Calculated properties

- Ga1 In1 N1 Sb1 in P3m1: PET-OMat-S (machine-learned potential) single-crystal elastic constant C44 13.85 GPa
- Ge5 N8 Si1 in I-4: PET-MAD-S 1.6 (machine-learned potential) single-crystal elastic constant C44 171.4 GPa, VRH Poisson's ratio 0.273, theoretical Vickers hardness (H_v, empirical model) 17.75 GPa
- PbSb2O6-type SrSb2O6 in P-31m: SevenNet-l3i5 (machine-learned potential) single-crystal elastic constant C44 36.20 GPa, VRH Poisson's ratio 0.287, longitudinal acoustic velocity (polycrystalline average) 5.326 km/s, transverse sound velocity v_t of the polycrystalline aggregate 2.911 km/s, θ_D from elastic constants 391.4 K
- Al4As2S3 in P-6m2: PET-OMAD-S (machine-learned potential) single-crystal elastic constant C44 1.39 GPa, maximum phonon frequency at Γ (simulation cell) 387.2 1/cm
- FeAl2F9 in P-3m1: SevenNet-0 (machine-learned potential) single-crystal elastic constant C44 81.94 GPa
- TiCrC2 in R-3m: MACE-MPA-0 (machine-learned potential) single-crystal elastic constant C44 198.1 GPa, VRH Poisson's ratio 0.247, longitudinal acoustic velocity (polycrystalline average) 9.303 km/s, transverse sound velocity v_t of the polycrystalline aggregate 5.389 km/s, θ_D from elastic constants 859.0 K
- Ag1 Bi2 Co1 Y2 in R3m: PET-OMat-S (machine-learned potential) single-crystal elastic constant C44 39.38 GPa
- La2Pd4Zn3Ge3 in P6/mmm: PET-OMat-S (machine-learned potential) single-crystal elastic constant C44 29.02 GPa
- C2 Mo1 Ta1 in P-6m2: PET-OMAD-S (machine-learned potential) single-crystal elastic constant C44 158.4 GPa, VRH Poisson's ratio 0.258
- NaScHgCd in P4mm: PET-OMat-S (machine-learned potential) single-crystal elastic constant C44 22.33 GPa, VRH Poisson's ratio 0.302, longitudinal acoustic velocity (polycrystalline average) 2.663 km/s, transverse sound velocity v_t of the polycrystalline aggregate 1.417 km/s, θ_D from elastic constants 163.5 K
- Co3 Si4 V2 in P-3m1: PET-OMat-S (machine-learned potential) single-crystal elastic constant C44 58.16 GPa, VRH Poisson's ratio 0.334
- ScInN2 in P4/mmm: SevenNet-0 (machine-learned potential) single-crystal elastic constant C44 91.79 GPa, VRH Poisson's ratio 0.287, longitudinal acoustic velocity (polycrystalline average) 6.959 km/s, transverse sound velocity v_t of the polycrystalline aggregate 3.804 km/s, θ_D from elastic constants 547.1 K
- InGaO3 in R3c: SevenNet-0 (machine-learned potential) single-crystal elastic constant C44 49.15 GPa, VRH Poisson's ratio 0.328, longitudinal acoustic velocity (polycrystalline average) 5.877 km/s, transverse sound velocity v_t of the polycrystalline aggregate 2.972 km/s, θ_D from elastic constants 439.2 K
- Hg2 Pd1 Pt3 Te6 in P-3m1: PET-OMat-S (machine-learned potential) single-crystal elastic constant C44 18.69 GPa, maximum phonon frequency at Γ (simulation cell) 182.6 1/cm, energy of mixing ΔE_mix (reference states: Pt2HgTe3 and Pd2HgTe3, both in space group P-3m1) -0.672 meV atom⁻¹, VRH Poisson's ratio 0.334, longitudinal acoustic velocity (polycrystalline average) 2.781 km/s, transverse sound velocity v_t of the polycrystalline aggregate 1.389 km/s
- BiSbSe3 in R3m: PBE+D3(BJ) single-crystal elastic constant C44 29.90 GPa
- N2 Nb1 Ta1 in P-6m2: SevenNet-l3i5 (machine-learned potential) single-crystal elastic constant C44 182.2 GPa
- La3 O6 Sc1 in R3: SevenNet-l3i5+D3(BJ) (machine-learned potential) single-crystal elastic constant C44 42.78 GPa, maximum phonon frequency at Γ (simulation cell) 569.8 1/cm, VRH Poisson's ratio 0.325, longitudinal acoustic velocity (polycrystalline average) 5.392 km/s, transverse sound velocity v_t of the polycrystalline aggregate 2.745 km/s, θ_D from elastic constants 366.5 K
- As4 In8 N3 P1 in R3m: PET-OMAD-S (machine-learned potential) single-crystal elastic constant C44 20.44 GPa, maximum phonon frequency at Γ (simulation cell) 454.7 1/cm, energy of mixing ΔE_mix (reference states: In2PAs and In2NAs, both in space group R3m) 14.87 meV atom⁻¹, VRH Poisson's ratio 0.343, theoretical Vickers hardness (H_v, empirical model) 3.686 GPa, longitudinal acoustic velocity (polycrystalline average) 4.153 km/s
- CuAu-ordered Ga2PAs: GFN1-xTB (tight binding) single-crystal elastic constant C44 41.31 GPa, VRH Poisson's ratio 0.274, longitudinal acoustic velocity (polycrystalline average) 4.947 km/s, transverse sound velocity v_t of the polycrystalline aggregate 2.762 km/s, θ_D from elastic constants 321.1 K
- K1 O3 Rb1 Sn2 in R-3m: MACE-MPA-0 (machine-learned potential) single-crystal elastic constant C44 9.78 GPa, maximum phonon frequency at Γ (simulation cell) 590.4 1/cm, VRH Poisson's ratio 0.195, longitudinal acoustic velocity (polycrystalline average) 3.269 km/s, transverse sound velocity v_t of the polycrystalline aggregate 2.012 km/s, θ_D from elastic constants 227.5 K
- Lu4IrCuZn2 in R-3m: SevenNet-l3i5 (machine-learned potential) single-crystal elastic constant C44 22.88 GPa, VRH Poisson's ratio 0.363, longitudinal acoustic velocity (polycrystalline average) 3.236 km/s, transverse sound velocity v_t of the polycrystalline aggregate 1.500 km/s, θ_D from elastic constants 184.8 K
- Al3 Nb1 Ti2 in P-3m1: MACE-MPA-0 (machine-learned potential) single-crystal elastic constant C44 27.36 GPa
- Al2 As1 P1 in R3m: MACE-MPA-0 (machine-learned potential) single-crystal elastic constant C44 34.74 GPa, VRH Poisson's ratio 0.312, theoretical Vickers hardness (H_v, empirical model) 5.891 GPa, longitudinal acoustic velocity (polycrystalline average) 6.874 km/s, transverse sound velocity v_t of the polycrystalline aggregate 3.591 km/s, θ_D from elastic constants 427.3 K
- S1 Sb2 Se1 Te1 in R3m: PET-MAD-S 1.6+D3(BJ) (machine-learned potential) single-crystal elastic constant C44 21.22 GPa, VRH Poisson's ratio 0.274
- In2 Te5 in I4/m: DFT (PBEsol) single-crystal elastic constant C44 12.36 GPa, VRH Poisson's ratio 0.197, longitudinal acoustic velocity (polycrystalline average) 2.571 km/s, transverse sound velocity v_t of the polycrystalline aggregate 1.580 km/s, θ_D from elastic constants 162.0 K
- HfFePb in P-62m: SevenNet-0 (machine-learned potential) single-crystal elastic constant C44 15.94 GPa, maximum phonon frequency at Γ (simulation cell) 273.5 1/cm, VRH Poisson's ratio 0.382, longitudinal acoustic velocity (polycrystalline average) 3.327 km/s, transverse sound velocity v_t of the polycrystalline aggregate 1.456 km/s, θ_D from elastic constants 181.8 K
- Li2BaSrF6 in P4/mmm: SevenNet-0 (machine-learned potential) single-crystal elastic constant C44 36.39 GPa
- Au4 Cs1 Rb3 in P4/mmm: PET-MAD-S 1.6 (machine-learned potential) single-crystal elastic constant C44 15.13 GPa, VRH Poisson's ratio 0.205
- Nb1 P3 Ta2 in P-62m: PET-OMat-S (machine-learned potential) single-crystal elastic constant C44 187.6 GPa, VRH Poisson's ratio 0.240, longitudinal acoustic velocity (polycrystalline average) 6.181 km/s, transverse sound velocity v_t of the polycrystalline aggregate 3.615 km/s, θ_D from elastic constants 473.3 K
- Ge2 La1 O8 Ta1 in I-4m2: DFT (PBE) single-crystal elastic constant C44 49.59 GPa, maximum phonon frequency at Γ (simulation cell) 836.5 1/cm, VRH Poisson's ratio 0.330, longitudinal acoustic velocity (polycrystalline average) 6.224 km/s, transverse sound velocity v_t of the polycrystalline aggregate 3.133 km/s, θ_D from elastic constants 444.3 K
- LiNbO3-type LiTaO3: DFT (r2SCAN) single-crystal elastic constant C44 95.88 GPa, VRH Poisson's ratio 0.218, longitudinal acoustic velocity (polycrystalline average) 5.885 km/s, transverse sound velocity v_t of the polycrystalline aggregate 3.535 km/s, θ_D from elastic constants 531.5 K; vs measured: C44 96 GPa, Poisson's ratio 0.207 (trigonal, 298 K, Hill average of measured adiabatic single-crystal elastic constants), longitudinal speed of sound 6.19 km/s, transverse speed of sound 3.514 km/s (trigonal, 298 K, Hill average of single-crystal elastic constants), Debye temperature 452 K (diffraction, tantalum-rich crystal, X-ray Debye-Waller factor)
- Ge1 Mg1 O6 Sn1 Zn1 in R3: rigid-ion Morse (force field) single-crystal elastic constant C44 49.61 GPa, maximum phonon frequency at Γ (simulation cell) 808.0 1/cm, energy of mixing ΔE_mix (reference states: MgZnSn2O6 and MgZnGe2O6, both in space group R3) 7.769 meV atom⁻¹, VRH Poisson's ratio 0.302, longitudinal acoustic velocity (polycrystalline average) 6.614 km/s, transverse sound velocity v_t of the polycrystalline aggregate 3.524 km/s